Ga₂OSc₄ [#139]
functional: r²SCAN
nearest neighbours (Sc–O): 2.10 Å
nearest neighbours (Sc–Ga): 2.84 Å